DFT (r2SCAN) predicts that Ni2Ge [Pmmn] has a near-Fermi-level density of states (DOS, window half-width ≈ 0.2 eV) of 0.380 states/eV per atom, a direction-averaged Drude plasma frequency of 4.158 eV and a directionally averaged resistivity–mean free path product of 14.15 10⁻¹⁶ Ω m².
DFT-PBEsol gives Cu2Tl2Se3S [C2] (at 4 GPa) a calculated band gap of 0.00 eV.
DFT (r2SCAN) gives TiRhP [#189] (remark: doubtful) a bulk resistivity at room temperature of 152.5 μΩ-cm.
PET-MAD-S 1.6 (machine-learned potential) gives GeSi9C2 [#25] (+1.6% [100] uniaxial strain) a minimum optical phonon frequency ω_min at the Γ point (imaginary modes negative) of 88.49 cm⁻¹.
r2SCAN+D3(BJ) gives HfVI6 [#162] (remark: not the ground state) a hole conductivity effective mass (directional harmonic mean) of 1.633 m0 and a highest spin magnetic moment among all atomic sites of 2.670 Bohr magnetons.
DFT (LDA) predicts that Ba2CrNbS5O [#107] (remark: not the ground state; doubtful: it includes the strain energy of another functional's geometry) has an excess enthalpy over a mechanical mixture of Fm-3m Ba2CrNbO6 and Fm-3m Ba2CrNbS6 of 47.51 meV/atom.
rev-vdW-DF2 predicts that AlAsSiSe [#156] has an average volume per atom of 24.3 A^3/atom.
DFT (LDA) gives LiLuC2O6 [#148] (+0.8% [0001] uniaxial strain) a calculated lowest direct band-gap energy E_dir of 4.891 eV.
r2SCANh predicts that GeO [Pmn21] has a calculated band gap of 2.08 eV.
DFT-PBEsol predicts that Cu2SnS3 [Cc] (+1% uniaxial strain along [001]) has a strain energy per atom of 0.484 meV/atom and a σ_uniaxial (tensile > 0) of 0.797 GPa.
PET-OMat-S (machine-learned potential) gives Mn2AlGe [I4mm] a formation energy of -0.19 eV per atom.
mBJ predicts that In2Ti2O7 [#12] (-3% (001) biaxial strain) has a calculated band gap of 4.32 eV.
DFT (LDA) gives ZrCoNiZn [#216] (ε = +1% along [111], all other strain components zero) a near-Fermi-level density of states (DOS, window half-width ≈ 0.2 eV) of 0.816 states/eV per atom, an avg. Fermi velocity vF of 3.184 10⁵ m/s, a strain energy per atom of 1.106 meV/atom and a σ_uniaxial (tensile > 0) of 2.694 GPa.
rev-vdW-DF2 predicts that Y4Zr [#87] has an average volume per atom of 29.0 A^3/atom.
hybrid DFT (HSE06) predicts that NaGaIn2Cl6 [#148] has a calculated lowest direct band-gap energy E_dir of 4.109 eV.
PET-OMAD-S (machine-learned potential) predicts that K2MgGeTe4 [I-42m] has a formation energy of -0.68 eV per atom.
hybrid DFT (HSE06) gives TiAgAl [P63/mmc] (on the lattice of TiPdAl) a calculated band gap of 0.00 eV.
PET-OMAD-S (machine-learned potential) predicts that SrBiAsO6 [#149] ((0001) biaxial strain, ε∥ = +2.4%, ε⊥ = 0) (remark: without LO-TO splitting) has a highest Γ-point phonon frequency of 602 cm⁻¹.
DFT-PBEsol predicts that LiBaInSb2 [#119] has an average volume per atom of 29.1 A^3/atom.
mBJ predicts that lead metasilicate (PbSiO3) [#221] ((001) biaxial strain, ε∥ = -4.5%, ε⊥ = 0) has a calculated lowest direct band-gap energy E_dir of 3.843 eV.
PET-MAD-S 1.6 (machine-learned potential) predicts that CdZnSeTe [Pmm2] (+1% biaxial strain in the (001) plane) has an average volume per atom of 28.8 A^3/atom.
HSE12 gives BeMg3TeS3 [#160] (remark: without LO-TO splitting) a highest Γ-point phonon frequency of 485 cm⁻¹.
hybrid DFT (HSE06) predicts that TaIrPdNi [#119] has a formation energy of -0.50 eV per atom.
hybrid DFT (HSE06) predicts that Ni2Al3In [#224] has a formation energy of -0.35 eV per atom.